Relaxed structures from a DFT study of an adlayer of atomic N on Al/Ru-terminated RuAl(110)

They can include metastable forms and reference structures, such as a clean host or a free molecule. Learned potentials proposed many of the starting structures, and made any amorphous part.

A slab (Al32N8Ru32), relaxed in rev-vdW-DF2 with the first 32 atoms held:
72
Lattice="10.3674 0 0 -3.4558 9.7744 0 0 0 22.5" pbc="T T F"
Ru 0.864 1.222 6
Al 3.456 1.222 6
Ru 6.048 1.222 6
Al 8.639 1.222 6
Al 0 3.665 6
Ru 2.592 3.665 6
Al 5.184 3.665 6
Ru 7.776 3.665 6
Ru -0.864 6.109 6
Al 1.728 6.109 6
Ru 4.32 6.109 6
Al 6.912 6.109 6
Al -1.728 8.553 6
Ru 0.864 8.553 6
Al 3.456 8.553 6
Ru 6.048 8.553 6
Al 0 0 8.116
Ru 2.592 0 8.116
Al 5.184 0 8.116
Ru 7.776 0 8.116
Ru -0.864 2.444 8.116
Al 1.728 2.444 8.116
Ru 4.32 2.444 8.116
Al 6.912 2.444 8.116
Al -1.728 4.887 8.116
Ru 0.864 4.887 8.116
Al 3.456 4.887 8.116
Ru 6.048 4.887 8.116
Ru -2.592 7.331 8.116
Al 0 7.331 8.116
Ru 2.592 7.331 8.116
Al 5.184 7.331 8.116
Al 3.451 1.232 10.109
Al 1.741 6.103 10.115
Al 8.644 1.222 10.172
Al -0.003 3.597 10.179
Al 5.168 3.723 10.181
Ru 7.767 3.664 10.217
Al 6.924 6.106 10.18
Al -1.702 8.479 10.18
Al 3.432 8.616 10.17
Ru 6.057 8.556 10.219
Ru 0.898 1.164 10.268
Ru 6.018 1.275 10.276
Ru 2.585 3.666 10.338
Ru -0.828 6.055 10.264
Ru 4.303 6.156 10.257
Ru 0.866 8.544 10.361
Al 7.007 2.473 12.235
Al 8.656 4.783 12.219
Al 5.077 7.511 12.183
Al -3.329 9.605 12.227
Al 4.992 0.281 12.283
Al 1.905 2.147 12.329
Al 3.381 5.079 12.274
Al 0.233 6.992 12.306
Ru 9.467 2.335 12.428
Ru 4.452 2.808 12.54
Ru 0.794 4.477 12.483
Ru 2.683 7.716 12.522
Ru -0.913 9.351 12.542
Ru 7.794 0.127 12.565
Ru 6.068 5.046 12.564
Ru 7.796 7.168 12.57
N 3.451 1.219 13.007
N 1.813 6.052 12.958
N 6.18 6.723 13.441
N 9.356 0.632 13.453
N 0.642 2.909 13.487
N 5.955 3.437 13.489
N -1.022 7.715 13.488
N 2.785 9.335 13.488

A slab (Al32N9Ru32), relaxed in rev-vdW-DF2 with the first 32 atoms held:
73
Lattice="10.3674 0 0 -3.4558 9.7744 0 0 0 22.5" pbc="T T F"
Ru 0.864 1.222 6
Al 3.456 1.222 6
Ru 6.048 1.222 6
Al 8.639 1.222 6
Al 0 3.665 6
Ru 2.592 3.665 6
Al 5.184 3.665 6
Ru 7.776 3.665 6
Ru -0.864 6.109 6
Al 1.728 6.109 6
Ru 4.32 6.109 6
Al 6.912 6.109 6
Al -1.728 8.553 6
Ru 0.864 8.553 6
Al 3.456 8.553 6
Ru 6.048 8.553 6
Al 0 0 8.116
Ru 2.592 0 8.116
Al 5.184 0 8.116
Ru 7.776 0 8.116
Ru -0.864 2.444 8.116
Al 1.728 2.444 8.116
Ru 4.32 2.444 8.116
Al 6.912 2.444 8.116
Al -1.728 4.887 8.116
Ru 0.864 4.887 8.116
Al 3.456 4.887 8.116
Ru 6.048 4.887 8.116
Ru -2.592 7.331 8.116
Al 0 7.331 8.116
Ru 2.592 7.331 8.116
Al 5.184 7.331 8.116
Al 1.726 6.11 10.117
Al 6.915 6.108 10.117
Ru 0.864 1.222 10.201
Al 3.459 1.209 10.185
Ru 6.048 1.222 10.214
Al 8.636 1.234 10.185
Al -0.072 3.635 10.174
Al 5.1 3.666 10.153
Al -1.655 8.583 10.174
Al 3.54 8.552 10.152
Ru 2.529 3.667 10.287
Ru 7.702 3.683 10.273
Ru -0.863 6.109 10.315
Ru 0.938 8.535 10.273
Ru 6.11 8.551 10.287
Ru 4.32 6.109 10.369
Al -0.016 0.138 12.215
Al 1.745 2.306 12.215
Al 6.647 2.512 12.19
Al 1.994 9.706 12.189
Al 8.224 4.776 12.425
Al 3.024 4.979 12.352
N -0.862 6.109 12.447
Al 5.617 7.239 12.352
Al 0.417 7.442 12.426
Ru 0.545 4.646 12.455
Ru 5.561 4.694 12.492
Ru 3.08 7.523 12.491
Ru -2.27 7.572 12.455
Ru 2.777 0.023 12.55
Ru 7.913 0.094 12.611
Ru 4.184 2.349 12.61
Ru 9.319 2.421 12.55
N 6.904 6.006 13.03
N 1.738 6.212 13.03
N 0.517 3.039 13.425
N -2.244 9.18 13.425
N 4.329 0.658 13.461
N 7.768 1.785 13.461
N 4.142 3.989 13.508
N 4.499 8.228 13.508

A slab (Al32N9Ru32), relaxed in rev-vdW-DF2 with the first 32 atoms held:
73
Lattice="10.3674 0 0 -3.4558 9.7744 0 0 0 22.5" pbc="T T F"
Ru 0.864 1.222 6
Al 3.456 1.222 6
Ru 6.048 1.222 6
Al 8.639 1.222 6
Al 0 3.665 6
Ru 2.592 3.665 6
Al 5.184 3.665 6
Ru 7.776 3.665 6
Ru -0.864 6.109 6
Al 1.728 6.109 6
Ru 4.32 6.109 6
Al 6.912 6.109 6
Al -1.728 8.553 6
Ru 0.864 8.553 6
Al 3.456 8.553 6
Ru 6.048 8.553 6
Al 0 0 8.116
Ru 2.592 0 8.116
Al 5.184 0 8.116
Ru 7.776 0 8.116
Ru -0.864 2.444 8.116
Al 1.728 2.444 8.116
Ru 4.32 2.444 8.116
Al 6.912 2.444 8.116
Al -1.728 4.887 8.116
Ru 0.864 4.887 8.116
Al 3.456 4.887 8.116
Ru 6.048 4.887 8.116
Ru -2.592 7.331 8.116
Al 0 7.331 8.116
Ru 2.592 7.331 8.116
Al 5.184 7.331 8.116
Al 5.214 3.664 10.111
Al 3.426 8.554 10.111
Al 3.461 1.185 10.162
Al 8.634 1.259 10.162
Al 0.024 3.681 10.165
Ru 2.651 3.655 10.239
Ru -0.864 6.109 10.226
Al 1.738 6.073 10.172
Al 6.902 6.145 10.172
Al -1.752 8.537 10.165
Ru 5.989 8.562 10.239
Ru 0.864 1.222 10.318
Ru 7.773 3.691 10.265
Ru 4.32 6.109 10.347
Ru 0.867 8.527 10.265
Ru 6.048 1.222 10.368
Al 8.56 5.015 12.212
Al 0.079 7.203 12.212
Al 1.93 2.617 12.275
Al 6.776 2.759 12.34
Al 3.718 4.633 12.311
Al 4.921 7.585 12.311
Al 1.863 9.459 12.34
Al 6.709 9.601 12.275
Ru -0.799 2.522 12.397
Ru -0.929 9.696 12.397
Ru 7.824 0.391 12.493
Ru 4.272 2.053 12.493
Ru 6.159 5.288 12.535
Ru 2.481 6.931 12.535
N 0.864 1.222 12.615
Ru 0.844 4.773 12.56
Ru -2.572 7.445 12.56
N 5.219 3.653 13.026
N 3.421 8.565 13.026
N 4.055 0.493 13.481
N 8.041 1.951 13.481
N -0.674 4.175 13.454
N 2.432 5.302 13.483
N 6.207 6.917 13.483
N -1.054 8.044 13.455

A slab (Al32N9Ru32), relaxed in rev-vdW-DF2 with the first 32 atoms held:
73
Lattice="10.3674 0 0 -3.4558 9.7744 0 0 0 22.5" pbc="T T F"
Ru 0.864 1.222 6
Al 3.456 1.222 6
Ru 6.048 1.222 6
Al 8.639 1.222 6
Al 0 3.665 6
Ru 2.592 3.665 6
Al 5.184 3.665 6
Ru 7.776 3.665 6
Ru -0.864 6.109 6
Al 1.728 6.109 6
Ru 4.32 6.109 6
Al 6.912 6.109 6
Al -1.728 8.553 6
Ru 0.864 8.553 6
Al 3.456 8.553 6
Ru 6.048 8.553 6
Al 0 0 8.116
Ru 2.592 0 8.116
Al 5.184 0 8.116
Ru 7.776 0 8.116
Ru -0.864 2.444 8.116
Al 1.728 2.444 8.116
Ru 4.32 2.444 8.116
Al 6.912 2.444 8.116
Al -1.728 4.887 8.116
Ru 0.864 4.887 8.116
Al 3.456 4.887 8.116
Ru 6.048 4.887 8.116
Ru -2.592 7.331 8.116
Al 0 7.331 8.116
Ru 2.592 7.331 8.116
Al 5.184 7.331 8.116
Al 0.016 3.663 10.112
Al -1.743 8.555 10.112
Ru 6.048 1.222 10.24
Al 8.632 1.161 10.173
Al 3.464 1.282 10.174
Ru 7.815 3.637 10.243
Al 5.186 3.658 10.181
Ru 4.32 6.109 10.236
Al 6.923 6.061 10.169
Al 1.717 6.157 10.169
Ru 0.824 8.581 10.243
Al 3.454 8.56 10.181
Ru 2.577 3.701 10.27
Ru 6.063 8.517 10.27
Ru 0.864 1.222 10.374
Ru -0.864 6.109 10.353
Al 3.372 5.009 12.221
Al 5.268 7.208 12.221
Al 7.042 2.512 12.256
Al 1.589 2.76 12.349
Al -1.51 4.604 12.311
Al -0.217 7.613 12.311
Al -3.316 9.458 12.349
Al 1.599 9.706 12.256
Ru 2.66 0.394 12.477
Ru 9.437 2.049 12.477
Ru 4.447 2.49 12.46
Ru 0.953 5.285 12.51
Ru 7.687 6.933 12.51
Ru 4.195 9.726 12.458
Ru 6.044 4.766 12.552
Ru 2.596 7.451 12.551
N 0.01 3.649 13.009
N -1.737 8.569 13.009
N 6.048 1.222 13.127
N 9.245 0.498 13.48
N 2.85 1.945 13.48
N 4.517 4.195 13.452
N 7.594 5.337 13.493
N 1.046 6.881 13.493
N 4.123 8.023 13.452

A slab (Al32N10Ru32), relaxed in rev-vdW-DF2 with the first 32 atoms held:
74
Lattice="10.3674 0 0 -3.4558 9.7744 0 0 0 22.5" pbc="T T F"
Ru 0.864 1.222 6
Al 3.456 1.222 6
Ru 6.048 1.222 6
Al 8.639 1.222 6
Al 0 3.665 6
Ru 2.592 3.665 6
Al 5.184 3.665 6
Ru 7.776 3.665 6
Ru -0.864 6.109 6
Al 1.728 6.109 6
Ru 4.32 6.109 6
Al 6.912 6.109 6
Al -1.728 8.553 6
Ru 0.864 8.553 6
Al 3.456 8.553 6
Ru 6.048 8.553 6
Al 0 0 8.116
Ru 2.592 0 8.116
Al 5.184 0 8.116
Ru 7.776 0 8.116
Ru -0.864 2.444 8.116
Al 1.728 2.444 8.116
Ru 4.32 2.444 8.116
Al 6.912 2.444 8.116
Al -1.728 4.887 8.116
Ru 0.864 4.887 8.116
Al 3.456 4.887 8.116
Ru 6.048 4.887 8.116
Ru -2.592 7.331 8.116
Al 0 7.331 8.116
Ru 2.592 7.331 8.116
Al 5.184 7.331 8.116
Al 3.46 1.153 10.138
Al 8.642 1.29 10.144
Al 5.175 3.694 10.115
Al 1.739 6.038 10.148
Al 3.458 8.569 10.114
Ru 0.859 1.197 10.239
Al 0.013 3.637 10.168
Ru -0.828 6.093 10.216
Al 6.94 6.196 10.171
Al -1.752 8.513 10.184
Ru 2.629 3.626 10.298
Ru 7.746 3.722 10.292
Ru 4.308 6.127 10.345
Ru 0.879 8.492 10.281
Ru 6.006 8.615 10.318
Ru 6.037 1.249 10.355
Al 1.873 2.209 12.212
Al -1.581 4.913 12.204
Al -0.002 7.179 12.248
Al -0.047 0.164 12.347
Al 1.861 9.475 12.334
Ru 7.777 0.564 12.404
Ru 4.288 2.003 12.438
Al 6.675 2.847 12.372
Ru 6.169 5.284 12.409
Ru 2.461 7.024 12.393
Ru -0.917 9.623 12.388
Al 3.512 4.488 12.462
N 4.353 6.129 12.523
Ru -0.794 2.587 12.6
Ru 0.928 4.703 12.563
Al 5.03 7.83 12.591
Ru -2.652 7.551 12.688
N 3.43 8.693 12.979
N 5.104 3.65 13.113
N 7.643 5.683 13.448
N 4.027 0.495 13.481
N 8 2.087 13.476
N 0.828 3.016 13.483
N 1.245 6.24 13.532
N -1.028 8.006 13.53
N 6.409 8.522 13.602

A slab (Al32N10Ru32), relaxed in rev-vdW-DF2 with the first 32 atoms held:
74
Lattice="10.3674 0 0 -3.4558 9.7744 0 0 0 22.5" pbc="T T F"
Ru 0.864 1.222 6
Al 3.456 1.222 6
Ru 6.048 1.222 6
Al 8.639 1.222 6
Al 0 3.665 6
Ru 2.592 3.665 6
Al 5.184 3.665 6
Ru 7.776 3.665 6
Ru -0.864 6.109 6
Al 1.728 6.109 6
Ru 4.32 6.109 6
Al 6.912 6.109 6
Al -1.728 8.553 6
Ru 0.864 8.553 6
Al 3.456 8.553 6
Ru 6.048 8.553 6
Al 0 0 8.116
Ru 2.592 0 8.116
Al 5.184 0 8.116
Ru 7.776 0 8.116
Ru -0.864 2.444 8.116
Al 1.728 2.444 8.116
Ru 4.32 2.444 8.116
Al 6.912 2.444 8.116
Al -1.728 4.887 8.116
Ru 0.864 4.887 8.116
Al 3.456 4.887 8.116
Ru 6.048 4.887 8.116
Ru -2.592 7.331 8.116
Al 0 7.331 8.116
Ru 2.592 7.331 8.116
Al 5.184 7.331 8.116
Al 8.577 1.182 10.133
Al 6.975 6.149 10.135
Al 3.4 1.191 10.162
Al 0.014 3.668 10.152
Al 5.169 3.662 10.152
Al 1.784 6.14 10.162
Al 3.454 8.543 10.179
Al -1.725 8.563 10.179
Ru 0.865 8.553 10.202
Ru 6.048 8.552 10.19
Ru 0.805 1.228 10.283
Ru 6.01 1.24 10.327
Ru 2.591 3.666 10.281
Ru 7.775 3.666 10.283
Ru -0.825 6.091 10.328
Ru 4.379 6.102 10.284
Al 10.141 0.01 12.178
Al 5.41 7.321 12.178
Al -0.023 7.473 12.212
Al 1.753 9.633 12.212
N 7.776 3.666 12.276
Ru 3.975 2.197 12.441
Ru 9.117 2.192 12.399
Al 1.32 2.314 12.449
N 2.592 3.666 12.36
Ru 1.207 5.133 12.441
Ru 6.432 5.139 12.4
Al 3.864 5.017 12.45
Al 6.403 2.458 12.646
Al -1.221 4.875 12.648
Ru -2.472 7.443 12.607
Ru 2.757 7.362 12.562
Ru -1.029 9.743 12.562
Ru 4.201 9.661 12.606
N 0.063 3.55 13.071
N 5.119 3.78 13.073
N 4.005 0.581 13.427
N 1.181 6.749 13.429
N 4.294 7.978 13.489
N -2.565 9.126 13.489
N 7.672 1.45 13.56
N 7.876 5.881 13.562

A slab (Al32N10Ru32), relaxed in rev-vdW-DF2 with the first 32 atoms held:
74
Lattice="10.3674 0 0 -3.4558 9.7744 0 0 0 22.5" pbc="T T F"
Ru 0.864 1.222 6
Al 3.456 1.222 6
Ru 6.048 1.222 6
Al 8.639 1.222 6
Al 0 3.665 6
Ru 2.592 3.665 6
Al 5.184 3.665 6
Ru 7.776 3.665 6
Ru -0.864 6.109 6
Al 1.728 6.109 6
Ru 4.32 6.109 6
Al 6.912 6.109 6
Al -1.728 8.553 6
Ru 0.864 8.553 6
Al 3.456 8.553 6
Ru 6.048 8.553 6
Al 0 0 8.116
Ru 2.592 0 8.116
Al 5.184 0 8.116
Ru 7.776 0 8.116
Ru -0.864 2.444 8.116
Al 1.728 2.444 8.116
Ru 4.32 2.444 8.116
Al 6.912 2.444 8.116
Al -1.728 4.887 8.116
Ru 0.864 4.887 8.116
Al 3.456 4.887 8.116
Ru 6.048 4.887 8.116
Ru -2.592 7.331 8.116
Al 0 7.331 8.116
Ru 2.592 7.331 8.116
Al 5.184 7.331 8.116
Al 3.431 1.228 10.122
Al 8.642 1.189 10.137
Al -0.006 3.609 10.14
Al 1.723 6.118 10.121
Al 3.451 8.621 10.149
Ru 7.811 3.648 10.205
Al 5.23 3.763 10.167
Al 6.896 6.069 10.18
Al -1.731 8.507 10.154
Ru 0.901 1.21 10.329
Ru 6.004 1.278 10.3
Ru 2.586 3.679 10.338
Ru -0.859 6.062 10.259
Ru 4.287 6.174 10.293
Ru 6.038 8.528 10.253
Ru 0.858 8.567 10.361
Al 7.087 2.472 12.206
Al -1.623 4.683 12.242
Al -3.318 9.575 12.249
Al 0.117 6.981 12.335
Al 4.987 0.325 12.369
Ru 9.508 2.27 12.403
Ru 4.542 2.779 12.417
N 2.758 3.593 12.405
Ru 0.786 4.484 12.396
Ru 7.737 7.183 12.369
Al 5.166 7.466 12.362
Ru 2.607 7.806 12.4
Al 3.337 5.325 12.519
Ru -0.905 9.353 12.474
Ru 7.843 0.098 12.558
Ru 6.051 5.091 12.634
Al 1.884 2.011 12.862
N 1.7 6.157 12.92
N 3.514 1.149 13.217
N 9.391 0.59 13.489
N 5.959 3.249 13.471
N 7.689 5.524 13.479
N -1.147 7.821 13.471
N 2.853 9.322 13.473
N 0.451 2.998 13.57
N 4.689 6.02 13.555

A slab (Al32N10Ru32), relaxed in rev-vdW-DF2 with the first 32 atoms held:
74
Lattice="10.3674 0 0 -3.4558 9.7744 0 0 0 22.5" pbc="T T F"
Ru 0.864 1.222 6
Al 3.456 1.222 6
Ru 6.048 1.222 6
Al 8.639 1.222 6
Al 0 3.665 6
Ru 2.592 3.665 6
Al 5.184 3.665 6
Ru 7.776 3.665 6
Ru -0.864 6.109 6
Al 1.728 6.109 6
Ru 4.32 6.109 6
Al 6.912 6.109 6
Al -1.728 8.553 6
Ru 0.864 8.553 6
Al 3.456 8.553 6
Ru 6.048 8.553 6
Al 0 0 8.116
Ru 2.592 0 8.116
Al 5.184 0 8.116
Ru 7.776 0 8.116
Ru -0.864 2.444 8.116
Al 1.728 2.444 8.116
Ru 4.32 2.444 8.116
Al 6.912 2.444 8.116
Al -1.728 4.887 8.116
Ru 0.864 4.887 8.116
Al 3.456 4.887 8.116
Ru 6.048 4.887 8.116
Ru -2.592 7.331 8.116
Al 0 7.331 8.116
Ru 2.592 7.331 8.116
Al 5.184 7.331 8.116
Al 3.463 1.189 10.129
Al 8.667 1.238 10.123
Al 1.71 6.099 10.147
Al 0.07 3.68 10.156
Al 5.252 3.7 10.157
Ru -0.871 6.133 10.236
Ru 4.292 6.095 10.189
Al 6.88 6.096 10.159
Al 3.389 8.494 10.166
Al -1.804 8.568 10.172
Ru 0.872 1.243 10.332
Ru 6.074 1.202 10.281
Ru 2.648 3.622 10.267
Ru 7.85 3.665 10.251
Ru 0.805 8.572 10.352
Ru 5.982 8.566 10.35
Al -1.538 4.878 12.194
Al 3.376 4.966 12.182
N 6.019 1.232 12.315
Al 4.927 7.069 12.295
Al -0.272 7.35 12.299
Al 10.206 0.332 12.405
Al 2.099 2.334 12.355
Al 7.291 2.575 12.37
Ru 4.632 2.677 12.436
Ru 2.474 7.272 12.415
Ru 4.065 9.56 12.445
Ru -0.432 2.748 12.513
Ru 6.146 4.891 12.513
Ru 7.531 7.224 12.505
Ru -1.224 9.552 12.525
Ru 0.969 5.018 12.579
N 5.903 8.546 12.669
Al 1.309 9.706 12.711
N 8.627 1.359 12.907
N 3.416 1.214 13.127
N 4.574 4.243 13.421
N 1.05 3.378 13.496
N 7.65 5.513 13.452
N 0.929 6.627 13.506
N 2.704 8.762 13.585
N -1.756 8.269 13.664

A slab (Al32N12Ru32), relaxed in rev-vdW-DF2 with the first 32 atoms held:
76
Lattice="10.3674 0 0 -3.4558 9.7744 0 0 0 22.5" pbc="T T F"
Ru 0.864 1.222 6
Al 3.456 1.222 6
Ru 6.048 1.222 6
Al 8.639 1.222 6
Al 0 3.665 6
Ru 2.592 3.665 6
Al 5.184 3.665 6
Ru 7.776 3.665 6
Ru -0.864 6.109 6
Al 1.728 6.109 6
Ru 4.32 6.109 6
Al 6.912 6.109 6
Al -1.728 8.553 6
Ru 0.864 8.553 6
Al 3.456 8.553 6
Ru 6.048 8.553 6
Al 0 0 8.116
Ru 2.592 0 8.116
Al 5.184 0 8.116
Ru 7.776 0 8.116
Ru -0.864 2.444 8.116
Al 1.728 2.444 8.116
Ru 4.32 2.444 8.116
Al 6.912 2.444 8.116
Al -1.728 4.887 8.116
Ru 0.864 4.887 8.116
Al 3.456 4.887 8.116
Ru 6.048 4.887 8.116
Ru -2.592 7.331 8.116
Al 0 7.331 8.116
Ru 2.592 7.331 8.116
Al 5.184 7.331 8.116
Al 8.625 1.231 10.11
Al -0.027 3.661 10.147
Al 6.916 6.11 10.089
Al 3.445 1.225 10.161
Ru 2.523 3.639 10.23
Al 5.077 3.584 10.208
Al 1.735 6.112 10.156
Al -1.624 8.641 10.205
Ru 0.924 8.579 10.223
Al 3.475 8.56 10.155
Ru 6.017 1.173 10.251
Ru 0.872 1.273 10.3
Ru 7.712 3.678 10.308
Ru -0.858 6.082 10.296
Ru 4.332 6.134 10.297
Ru 6.099 8.554 10.331
Al 3.235 4.833 12.244
Ru 6.079 5.027 12.204
Ru 7.814 7.171 12.198
Ru 7.944 0.002 12.328
Ru 9.303 2.496 12.34
Al 0.259 7.382 12.254
Al 6.623 2.221 12.384
N 7.664 3.767 12.413
Ru 0.714 4.686 12.352
N -0.896 5.97 12.449
N 4.404 6.219 12.45
Ru 2.771 7.521 12.363
N 6.238 8.373 12.368
Al 0.315 0.172 12.501
Ru 3.008 0.178 12.55
Ru 3.992 2.298 12.587
N 2.499 3.499 13.263
N 1 8.738 13.253
N 9.101 1.031 13.456
Al 5.354 7.317 13.626
N 1.573 0.687 13.735
Al 8.5 4.906 13.652
N 5.45 1.811 13.76
Al 1.095 2.486 13.846
N 6.927 6.105 13.806
Al 2.418 9.766 13.79
N -0.299 3.76 13.924
N 3.793 8.46 13.903

A slab (Al32N12Ru32), relaxed in rev-vdW-DF2 with the first 32 atoms held:
76
Lattice="10.3674 0 0 -3.4558 9.7744 0 0 0 22.5" pbc="T T F"
Ru 0.864 1.222 6
Al 3.456 1.222 6
Ru 6.048 1.222 6
Al 8.639 1.222 6
Al 0 3.665 6
Ru 2.592 3.665 6
Al 5.184 3.665 6
Ru 7.776 3.665 6
Ru -0.864 6.109 6
Al 1.728 6.109 6
Ru 4.32 6.109 6
Al 6.912 6.109 6
Al -1.728 8.553 6
Ru 0.864 8.553 6
Al 3.456 8.553 6
Ru 6.048 8.553 6
Al 0 0 8.116
Ru 2.592 0 8.116
Al 5.184 0 8.116
Ru 7.776 0 8.116
Ru -0.864 2.444 8.116
Al 1.728 2.444 8.116
Ru 4.32 2.444 8.116
Al 6.912 2.444 8.116
Al -1.728 4.887 8.116
Ru 0.864 4.887 8.116
Al 3.456 4.887 8.116
Ru 6.048 4.887 8.116
Ru -2.592 7.331 8.116
Al 0 7.331 8.116
Ru 2.592 7.331 8.116
Al 5.184 7.331 8.116
Al 6.895 6.102 10.042
Al 3.473 1.253 10.103
Al -0.025 3.581 10.117
Al 3.484 8.608 10.142
Al 8.633 1.256 10.161
Al 5.113 3.582 10.2
Al 1.694 6.137 10.16
Al -1.603 8.595 10.175
Ru 0.945 8.579 10.243
Ru 0.901 1.186 10.302
Ru 6.052 1.187 10.302
Ru 2.525 3.67 10.276
Ru 4.259 6.153 10.284
Ru 6.061 8.547 10.258
Ru 7.766 3.683 10.416
Ru -0.887 6.094 10.367
Ru 5.972 5.108 12.115
Ru 7.635 7.231 12.164
N 6.042 8.3 12.186
Ru 3.179 0.208 12.297
Ru 0.364 4.655 12.295
Al 1.722 2.425 12.391
N 7.388 3.863 12.438
Al 3.092 4.898 12.414
N 4.346 6.287 12.364
Al 0.306 7.371 12.434
Ru 2.829 7.695 12.363
Ru 4.713 9.745 12.404
Al 6.88 2.124 12.47
Ru -0.759 2.215 12.601
N -1.079 6.216 12.566
Al -2.719 9.688 12.572
Ru 4.314 2.261 12.702
N 1.663 6.064 12.669
N 1.018 8.804 13.299
N 3.003 3.374 13.445
N 9.693 0.64 13.562
N -0.692 3.795 13.622
Al 8.242 5.028 13.586
Al 5.284 7.305 13.657
N 5.702 1.752 13.885
N 6.772 6.17 13.855
Al 2.46 9.715 13.942
N 3.868 8.515 13.969

A slab (Al32N12Ru32), relaxed in rev-vdW-DF2 with the first 32 atoms held:
76
Lattice="10.3674 0 0 -3.4558 9.7744 0 0 0 22.5" pbc="T T F"
Ru 0.864 1.222 6
Al 3.456 1.222 6
Ru 6.048 1.222 6
Al 8.639 1.222 6
Al 0 3.665 6
Ru 2.592 3.665 6
Al 5.184 3.665 6
Ru 7.776 3.665 6
Ru -0.864 6.109 6
Al 1.728 6.109 6
Ru 4.32 6.109 6
Al 6.912 6.109 6
Al -1.728 8.553 6
Ru 0.864 8.553 6
Al 3.456 8.553 6
Ru 6.048 8.553 6
Al 0 0 8.116
Ru 2.592 0 8.116
Al 5.184 0 8.116
Ru 7.776 0 8.116
Ru -0.864 2.444 8.116
Al 1.728 2.444 8.116
Ru 4.32 2.444 8.116
Al 6.912 2.444 8.116
Al -1.728 4.887 8.116
Ru 0.864 4.887 8.116
Al 3.456 4.887 8.116
Ru 6.048 4.887 8.116
Ru -2.592 7.331 8.116
Al 0 7.331 8.116
Ru 2.592 7.331 8.116
Al 5.184 7.331 8.116
Al 6.939 6.085 10.047
Al 3.419 1.192 10.118
Al 8.624 1.206 10.138
Al -0.035 3.635 10.12
Al 3.484 8.631 10.101
Ru 5.998 1.234 10.225
Ru 2.521 3.638 10.246
Al 5.074 3.619 10.176
Al 1.78 6.093 10.168
Al -1.657 8.641 10.213
Ru 0.84 1.267 10.346
Ru 7.731 3.651 10.303
Ru -0.789 6.075 10.3
Ru 0.922 8.551 10.268
Ru 4.375 6.124 10.352
Ru 6.063 8.554 10.463
Ru 7.845 7.034 12.111
Ru 6.193 4.973 12.197
Ru 3.844 2.297 12.275
Ru 9.268 2.524 12.335
Ru 0.699 4.525 12.348
Ru 3.161 7.584 12.29
Al 5.264 0.03 12.386
Ru 7.702 0.257 12.422
Al 6.351 2.391 12.398
N 7.713 3.714 12.44
Al 3.211 4.871 12.421
N -0.834 5.971 12.417
Al 0.409 7.341 12.431
N 6.508 8.348 12.452
Al 0.16 0.283 12.643
N 4.58 6.04 12.566
N 1.845 6.179 12.637
Ru 2.716 0.226 12.713
N 2.519 3.453 13.307
N 0.55 8.87 13.45
N 8.998 1.096 13.531
Al 8.581 4.898 13.649
Al 5.589 7.236 13.621
N 4.147 8.473 13.64
N 7.06 6.043 13.846
N 1.407 0.739 13.952
Al 1.122 2.547 14.03
N -0.311 3.719 13.962

A slab (Al32N14Ru32), relaxed in rev-vdW-DF2 with the first 32 atoms held:
78
Lattice="10.3674 0 0 -3.4558 9.7744 0 0 0 22.5" pbc="T T F"
Ru 0.864 1.222 6
Al 3.456 1.222 6
Ru 6.048 1.222 6
Al 8.639 1.222 6
Al 0 3.665 6
Ru 2.592 3.665 6
Al 5.184 3.665 6
Ru 7.776 3.665 6
Ru -0.864 6.109 6
Al 1.728 6.109 6
Ru 4.32 6.109 6
Al 6.912 6.109 6
Al -1.728 8.553 6
Ru 0.864 8.553 6
Al 3.456 8.553 6
Ru 6.048 8.553 6
Al 0 0 8.116
Ru 2.592 0 8.116
Al 5.184 0 8.116
Ru 7.776 0 8.116
Ru -0.864 2.444 8.116
Al 1.728 2.444 8.116
Ru 4.32 2.444 8.116
Al 6.912 2.444 8.116
Al -1.728 4.887 8.116
Ru 0.864 4.887 8.116
Al 3.456 4.887 8.116
Ru 6.048 4.887 8.116
Ru -2.592 7.331 8.116
Al 0 7.331 8.116
Ru 2.592 7.331 8.116
Al 5.184 7.331 8.116
Al 3.48 1.24 10.031
Al 5.052 3.635 10.09
Al 0.001 3.774 10.146
Al 6.904 6.03 10.091
Al 1.765 6.125 10.133
Al 8.679 1.185 10.192
Ru 0.849 1.349 10.232
Al 3.433 8.468 10.164
Al -1.711 8.706 10.215
Ru 2.491 3.605 10.311
Ru 7.871 3.639 10.308
Ru 4.35 6.057 10.34
Ru -0.895 6.2 10.29
Ru 6.038 8.493 10.299
Ru 0.916 8.623 10.25
Ru 6.087 1.169 10.378
N 5.565 2.723 11.712
Ru 6.148 4.715 12.229
Ru 7.636 7.103 12.21
Ru 2.758 0.829 12.256
Ru 0.749 5.11 12.252
Ru 4.253 9.274 12.346
Ru -0.575 2.741 12.366
N 4.368 5.935 12.396
N -0.925 6.218 12.369
Al -0.099 7.931 12.449
N 6.031 8.333 12.389
Al 0.112 0.147 12.515
N 7.908 3.679 12.453
Al 3.199 4.523 12.516
Ru 2.614 7.121 12.519
N -1.731 8.867 12.476
N 8.766 1.106 12.674
Al 7.092 2.02 12.74
N 1.054 1.581 13.177
Ru 4.347 2.196 13.17
Al -1.748 4.996 13.565
Al 5.322 7.012 13.564
N 6.901 5.926 13.741
N 1.191 7.916 13.696
N 5.901 1.204 13.923
N -0.11 4.092 13.919
Al 1.487 3.169 13.953
N 3.849 8.109 13.971
N 3.301 3.478 14.104
Al 2.36 9.189 14.194
